Calculated properties

Compound, Case, Theory, Remark, "Effective migration barrier over 10 Å, measured from the lowest site [eV]"
Na interstitial in a-Ta2O5, "charge: +1, configurational average over supercells", r2SCAN, not checked against measurements; a learned potential made the glass, 1.52
La interstitial in a-Al2O3, "charge: +3, configurational average over supercells", r2SCAN+rVV10 on r2SCAN geometries, not checked against measurements; a learned potential made the glass; a lower path may be missing, 5.25
interstitial Y in a-SiCN:H with 39 at.% H, "charge: +1, configurational average over supercells", HSE06 on r2SCAN geometries, not checked against measurements; the glass is a bond-switching model; a lower path may be missing, 3.75
interstitial Mo atom in a-SiO2 with an OH:Si ratio of 1:6, "charge: +1, configurational average over supercells", r2SCAN, not checked against measurements; the glass is a bond-switching model; a lower path may be missing; a saddle is unconfirmed, 3.35
an extra Ga atom in amorphous In2O3, "charge +3, mean over cells", HSE06 on r2SCAN geometries, not checked against measurements; a learned potential made the glass, 2.42
extra cobalt atom in a borosilicate glass with four B to 15 Si atoms, "charge: 0, configurational average over supercells", r2SCAN, not checked against measurements; the glass is a bond-switching model; an electronic state is unsure, 1.26
K interstitial in a-Zr2Al2O7, "charge: +1, configurational average over supercells", r2SCAN+rVV10 on r2SCAN geometries, not checked against measurements; a learned potential made the glass; a lower path may be missing, 3.75
an extra Ru atom in amorphous Al2SiO5, "charge 0, mean over cells", r2SCAN+rVV10 on r2SCAN geometries, not checked against measurements; a learned potential made the glass; an electronic state is unsure, 2.92